| compound | symmetry | system | functional | result |
|---|---|---|---|---|
| Cr₅B₂P | #140 | - | r2SCAN with spin–orbit coupling | magnetocrystalline anisotropy constant -0.10 MJ/m³; magnetocrystalline energy -0.010 meV per magnetic atom |
| Ti₄GeSe₈ | #166 | - | HSE06 hybrid DFT | calculated bandgap 0.23 eV |
| Hf₂MnPt₉ | #123 | - | r2SCAN meta-GGA | EFG Vzz (Hf) -0.95 ×10²¹ V/m²; abs(CQ) for Hf 77.4 MHz; highest nuclear quadrupole resonance frequency of hafnium 16.6 MHz |
| Y₄Hf₃O₁₂ | #2 | Nb(Hf) defect, 2i site at (0.49, 0.99, 0.75) | r2SCAN with HSE06 band edges | E(2-/3-) - E_VBM 5.36 eV; E_CBM - E(2-/3-) 0.76 eV |
| Nb₂Mn₃Ir | #5 | - | r2SCAN meta-GGA | E_f -0.27 eV per atom |
| YCoSn | #12 | - | r2SCAN with spin–orbit coupling | orbital contribution to the Co magnetic moment with spins oriented along [−0.23 0 1] 0.056 Bohr magnetons; orbital contribution to the Co magnetic moment with spins oriented along [0.71 0 1] 0.042 Bohr magnetons |
| Ac₄Ir₂Se | #166 | 193Ir Mössbauer parameters | r2SCAN+rVV10 | ΔEQ(Ir) -0.43 mm/s; EFG Vzz (Ir) -2.77 ×10²¹ V/m²; quadrupole asymmetry parameter for iridium 0.00 |
| LaRhAu | #51 | 197Au Mössbauer parameters | r2SCAN meta-GGA | ΔEQ(Au) 3.60 mm/s; EFG Vzz (Au) 29.8 ×10²¹ V/m²; quadrupole asymmetry parameter for gold 0.94 |
| LaIrZnGe₂ | #119 | - | r2SCAN meta-GGA | abs(CQ) for Ir 155 MHz; highest nuclear quadrupole resonance frequency of iridium 77.3 MHz |
| Ba₂Ru₃O₉ | #197 | - | r2SCAN meta-GGA | convex hull distance ΔE_hull 0.0 meV atom⁻¹; N(EF) 0.12 per eV per atom; unrenormalized Sommerfeld coefficient γ0 4.1 mJ/(mol K²); volumetric mass density 5.76 g/cm^3 |
| Fe₄Pd₁₅Bi | #123 | - | r2SCAN with spin–orbit coupling | bismuth orbital moment m_orb for S ∥ c -0.010 Bohr magnetons; mL(Bi) with spins along the a direction 0.003 Bohr magnetons |
| BaIr₄Si₄ | #87 | - | r2SCAN meta-GGA | EFG Vzz (Ir) 13.7 ×10²¹ V/m²; quadrupole asymmetry parameter for iridium 0.45 |
| Mn₂FeGa | #225 | - | r2SCAN with spin–orbit coupling | magnetocrystalline anisotropy constant -1.66 MJ/m³; magnetocrystalline energy -0.18 meV per magnetic atom |
| KVO₂(SeO₄)·3H₂O | #4 | - | r2SCAN meta-GGA | √⟨u²⟩ per Cartesian component for K at 0 K 0.068 Å; √⟨u²⟩ per Cartesian component for V at 0 K 0.045 Å; √⟨u²⟩ per Cartesian component for H at 0 K 0.144 Å; √⟨u²⟩ per Cartesian component for Se at 0 K 0.040 Å; √⟨u²⟩ per Cartesian component for O at 0 K 0.070 Å |
| CrRhO₄ | #65 | - | r2SCAN meta-GGA | magnon bandwidth 231 meV; spin-wave stiffness 735 meV Å²; exchange stiffness 5.4 pJ/m |
| ordered Ba₀.₂Sr₀.₈Te | #139 | electrons in the conduction band | HSE06 with spin–orbit coupling | maximum power factor divided by relaxation time at 300 K 7.2 ×10¹⁰ W/(m K² s); maximum power factor divided by relaxation time at 600 K 21 ×10¹⁰ W/(m K² s); maximum power factor divided by relaxation time at 900 K 37 ×10¹⁰ W/(m K² s) |